Calculated properties

Formula & System & Functional & Remark & Result \\
\hline
gas-phase protolytic ligand exchange between YCl3 and HN(CH3)2 forming Y(N(CH3)2)Cl2 and HCl & - & collision-limit rate theory on CCSD(T)//ωB97X-D3(BJ) & the same calculation in ωB97M-V missed its lab check on rates; no saddle was found, and the real rate may be far lower; the pair may be trapped as a complex & upper bound on log10 k_HPL at 100 °C (k in cm³/molecule/s) -24.5; upper bound on log10 k_HPL at 200 °C (k in cm³/molecule/s) -21.5; upper bound on log10 k_HPL at 300 °C (k in cm³/molecule/s) -19.5; upper bound on log10 k_HPL at 400 °C (k in cm³/molecule/s) -18.1 \\
homogeneous gas-phase protolytic reaction between Ti(NH2)3I and NH3 producing Ti(NH2)4 and HI & - & collision-limit rate theory on CCSD(T)//ωB97X-D3(BJ) & the same calculation in ωB97M-V missed its lab check on rates; no saddle was found, and the real rate may be far lower & upper bound on log10 k_HPL at 100 °C (k in cm³/molecule/s) -22.7; upper bound on log10 k_HPL at 200 °C (k in cm³/molecule/s) -19.7; upper bound on log10 k_HPL at 300 °C (k in cm³/molecule/s) -17.8; upper bound on log10 k_HPL at 400 °C (k in cm³/molecule/s) -16.4 \\
homogeneous gas-phase protolytic reaction between HfH3F and H2 producing HfH4 and HF & - & collision-limit rate theory on PW6B95-D3(BJ)//ωB97X-D3(BJ) & the same calculation in ωB97M-V missed its lab check on rates; no saddle was found, and the real rate may be far lower & upper bound on log10 k_HPL at 100 °C (k in cm³/molecule/s) -42.9; upper bound on log10 k_HPL at 200 °C (k in cm³/molecule/s) -35.7; upper bound on log10 k_HPL at 300 °C (k in cm³/molecule/s) -31.0; upper bound on log10 k_HPL at 400 °C (k in cm³/molecule/s) -27.7 \\
the gas-phase ligand exchange HfF4 + In(CH3)3 → Hf(CH3)F3 + In(CH3)2F & - & collision-limit rate theory on ωB97M-V//ωB97X-D3(BJ) & not checked against measurements; no saddle was found, and the real rate may be far lower & upper bound on log10 k_HPL at 100 °C (k in cm³/molecule/s) -22.2; upper bound on log10 k_HPL at 200 °C (k in cm³/molecule/s) -19.3; upper bound on log10 k_HPL at 300 °C (k in cm³/molecule/s) -17.5; upper bound on log10 k_HPL at 400 °C (k in cm³/molecule/s) -16.2 \\
gas-phase protolysis Sc(Me-amd)Cp2 + HCOOH → Sc(HCOO)Cp2 + HMe-amd & HMe-amd: N,N'-dimethylacetamidine, Me-amd: N,N'-dimethylacetamidinate & collision theory for hard spheres 5 Å across & not checked against measurements; no saddle was found, and the real rate may be far lower & upper bound on log10 k_HPL at 100 °C (k in cm³/molecule/s) -9.5; upper bound on log10 k_HPL at 200 °C (k in cm³/molecule/s) -9.4; upper bound on log10 k_HPL at 300 °C (k in cm³/molecule/s) -9.4; upper bound on log10 k_HPL at 400 °C (k in cm³/molecule/s) -9.3 \\
the gas-phase protolysis Nb(NH2)2F3 + NH3 → Nb(NH2)3F2 + HF & - & collision-limit rate theory on PW6B95-D3(BJ)//ωB97X-D3(BJ) & the same calculation in ωB97M-V missed its lab check on rates; no saddle was found, and the real rate may be far lower; a second search found a slower path, over a saddle & upper bound on log10 k_HPL at 100 °C (k in cm³/molecule/s) -21.8; upper bound on log10 k_HPL at 200 °C (k in cm³/molecule/s) -19.2; upper bound on log10 k_HPL at 300 °C (k in cm³/molecule/s) -17.5; upper bound on log10 k_HPL at 400 °C (k in cm³/molecule/s) -16.2 \\
gas-phase ligand-exchange reaction NiCl2 + Zn(C2H5)2 → Ni(C2H5)Cl + Zn(C2H5)Cl & - & collision-limit rate theory on r²SCAN-D4//ωB97X-D3(BJ) & not checked against measurements; no saddle was found, and the real rate may be far lower; one step's saddle wasn't found in DFT; needs a change of spin, so may be far slower; the pair may be trapped as a complex & upper bound on log10(k_∞/cm³ molecule⁻¹ s⁻¹) on the singlet surface at 100 °C -9.6; upper bound on log10(k_∞/cm³ molecule⁻¹ s⁻¹) on the singlet surface at 200 °C -9.5; upper bound on log10(k_∞/cm³ molecule⁻¹ s⁻¹) on the singlet surface at 300 °C -9.5; upper bound on log10(k_∞/cm³ molecule⁻¹ s⁻¹) on the singlet surface at 400 °C -9.4 \\
the gas-phase protolysis AlCl3 + CH3CH2OH → Al(CH3CH2O)Cl2 + HCl & - & collision-limit rate theory on r²SCAN-D4//ωB97X-D3(BJ) & the same calculation in ωB97M-V missed its lab check on rates; no saddle was found, and the real rate may be far lower; the pair may be trapped as a complex & upper bound on log10 k_HPL at 100 °C (k in cm³/molecule/s) -11.7; upper bound on log10 k_HPL at 200 °C (k in cm³/molecule/s) -11.3; upper bound on log10 k_HPL at 300 °C (k in cm³/molecule/s) -11.1; upper bound on log10 k_HPL at 400 °C (k in cm³/molecule/s) -10.9 \\
homogeneous gas-phase protolytic reaction between Ni(OH)Cl and H2O producing Ni(OH)2 and HCl & - & collision-limit rate theory on PBE0-D3(BJ)//ωB97X-D3(BJ) & the same calculation in ωB97M-V missed its lab check on rates; no saddle was found, and the real rate may be far lower & upper bound on log10 k_HPL at 100 °C (k in cm³/molecule/s) -20.6; upper bound on log10 k_HPL at 200 °C (k in cm³/molecule/s) -18.3; upper bound on log10 k_HPL at 300 °C (k in cm³/molecule/s) -16.8; upper bound on log10 k_HPL at 400 °C (k in cm³/molecule/s) -15.7 \\
the gas-phase oxidative addition RhCp + PH3 → RhH(PH2)Cp & - & collision theory for hard spheres 5 Å across & not checked against measurements; no saddle was found, and the real rate may be far lower; needs a change of spin, so may be far slower; may be far slower at low pressure & upper bound on log10(k_∞/cm³ molecule⁻¹ s⁻¹) on the singlet surface at 100 °C -9.4; upper bound on log10(k_∞/cm³ molecule⁻¹ s⁻¹) on the singlet surface at 200 °C -9.3; upper bound on log10(k_∞/cm³ molecule⁻¹ s⁻¹) on the singlet surface at 300 °C -9.3; upper bound on log10(k_∞/cm³ molecule⁻¹ s⁻¹) on the singlet surface at 400 °C -9.3 \\
gas-phase oxidative addition of SiHCl3 to RhCl(CO) to form RhH(SiCl3)Cl(CO) & - & collision theory for hard spheres 5 Å across & not checked against measurements; no saddle was found, and the real rate may be far lower; needs a change of spin, so may be far slower; another path, which needs no crossing of spins, may set the rate; may be far slower at low pressure & upper bound on log10(k_∞/cm³ molecule⁻¹ s⁻¹) on the singlet surface at 100 °C -9.6; upper bound on log10(k_∞/cm³ molecule⁻¹ s⁻¹) on the singlet surface at 200 °C -9.5; upper bound on log10(k_∞/cm³ molecule⁻¹ s⁻¹) on the singlet surface at 300 °C -9.5; upper bound on log10(k_∞/cm³ molecule⁻¹ s⁻¹) on the singlet surface at 400 °C -9.5 \\
the gas-phase protolysis Ga(NH2)F2 + NH3 → Ga(NH2)2F + HF & - & collision-limit rate theory on PW6B95-D3(BJ)//ωB97X-D3(BJ) & the same calculation in ωB97M-V missed its lab check on rates; no saddle was found, and the real rate may be far lower; the pair may be trapped as a complex & upper bound on log10 k_HPL at 100 °C (k in cm³/molecule/s) -15.2; upper bound on log10 k_HPL at 200 °C (k in cm³/molecule/s) -13.8; upper bound on log10 k_HPL at 300 °C (k in cm³/molecule/s) -12.8; upper bound on log10 k_HPL at 400 °C (k in cm³/molecule/s) -12.1 \\
gas-phase ligand exchange Sc(Me-amd)Cp2 + AlH3 → ScH(Me-amd)Cp + AlH2Cp & Me-amd: N,N'-dimethylacetamidinate & collision-limit rate theory on PW6B95-D3(BJ)//ωB97X-D3(BJ) & not checked against measurements; no saddle was found, and the real rate may be far lower; the pair may be trapped as a complex & upper bound on log10 k_HPL at 100 °C (k in cm³/molecule/s) -23.1; upper bound on log10 k_HPL at 200 °C (k in cm³/molecule/s) -19.7; upper bound on log10 k_HPL at 300 °C (k in cm³/molecule/s) -17.5; upper bound on log10 k_HPL at 400 °C (k in cm³/molecule/s) -16.0 \\
gas-phase oxidative addition NbHCp2 + HI → NbH2Cp2I & - & collision theory for hard spheres 5 Å across & not checked against measurements; no saddle was found, and the real rate may be far lower; needs a change of spin, so may be far slower; may be far slower at low pressure & upper bound on log10(k_∞/cm³ molecule⁻¹ s⁻¹) on the singlet surface at 100 °C -9.6; upper bound on log10(k_∞/cm³ molecule⁻¹ s⁻¹) on the singlet surface at 200 °C -9.6; upper bound on log10(k_∞/cm³ molecule⁻¹ s⁻¹) on the singlet surface at 300 °C -9.5; upper bound on log10(k_∞/cm³ molecule⁻¹ s⁻¹) on the singlet surface at 400 °C -9.5 \\
the gas-phase protolysis Rh(hfac)(CO)2 + (CH3)3CNH2 → Rh((CH3)3CNH)(CO)2 + Hhfac & Hhfac: hexafluoroacetylacetone (enol), hfac: hexafluoroacetylacetonate & collision-limit rate theory on PBE0-D3(BJ)//ωB97X-D3(BJ) & the same calculation in ωB97M-V missed its lab check on rates; no saddle was found, and the real rate may be far lower & upper bound on log10 k_HPL at 100 °C (k in cm³/molecule/s) -28.2; upper bound on log10 k_HPL at 200 °C (k in cm³/molecule/s) -24.0; upper bound on log10 k_HPL at 300 °C (k in cm³/molecule/s) -21.2; upper bound on log10 k_HPL at 400 °C (k in cm³/molecule/s) -19.3 \\
the gas-phase protolysis Al(NH2)2F + NH3 → Al(NH2)3 + HF & - & collision-limit rate theory on PW6B95-D3(BJ)//ωB97X-D3(BJ) & the same calculation in ωB97M-V missed its lab check on rates; no saddle was found, and the real rate may be far lower & upper bound on log10 k_HPL at 100 °C (k in cm³/molecule/s) -24.2; upper bound on log10 k_HPL at 200 °C (k in cm³/molecule/s) -21.1; upper bound on log10 k_HPL at 300 °C (k in cm³/molecule/s) -19.0; upper bound on log10 k_HPL at 400 °C (k in cm³/molecule/s) -17.5 \\
gas-phase ligand-exchange reaction AlH2F + BH3 → AlH3 + BH2F & - & collision-limit rate theory on PW6B95-D3(BJ)//ωB97X-D3(BJ) & not checked against measurements; no saddle was found, and the real rate may be far lower; the pair may be trapped as a complex & upper bound on log10 k_HPL at 100 °C (k in cm³/molecule/s) -14.1; upper bound on log10 k_HPL at 200 °C (k in cm³/molecule/s) -13.0; upper bound on log10 k_HPL at 300 °C (k in cm³/molecule/s) -12.3; upper bound on log10 k_HPL at 400 °C (k in cm³/molecule/s) -11.8 \\